Calculations on Pb6S5Se (space group C2/m, #12) (-0.8% uniaxial strain along [100]) with SevenNet-l3i5 (machine-learned potential) yield an atomic volume of 27.5 Å^3/atom. With DFT-HSE06, we obtain for Zr2HfN3 (space group P21/m, #11) a theoretical band gap of 0.00 eV. Calculations on PtCdF6 (space group P-31c, #163) with DD-r2SCANH yield a theoretical band gap of 6.80 eV. Calculations on Al4InBAs6 (space group P3m1, #156) with DFT-r2SCAN yield a VRH shear modulus G of 41.41 GPa, a Young's modulus (Voigt–Reuss–Hill average) of 105.1 GPa, an elastic stiffness constant C11 of 129.8 GPa, an elastic stiffness constant C12 of 50.33 GPa, an elastic stiffness constant C13 of 39.56 GPa and an elastic stiffness constant C33 of 165.4 GPa. With optB88-vdW, we obtain for CuPdTi4 (space group Cmmm, #65) (remark: doubtful: it includes the strain energy of another functional's geometry) a ΔE relative to P4/mmm of -3.36 meV per atom. Calculations on C4MnNO5 (space group C2/c, #15) with r2SCANh yield a theoretical smallest valence-to-conduction band gap at the same k-point of 3.371 eV. Calculations on CdPb4Te5 (space group P-6m2, #187) with PET-MAD-S 1.6 (machine-learned potential) yield a lowest zone-center optical phonon frequency (negative if imaginary) of 10.90 1/cm. Calculations on ordered Fe3Sn0.5Si0.5 (space group R-3m, #166) with WC yield an atomic volume of 11.9 Å^3/atom.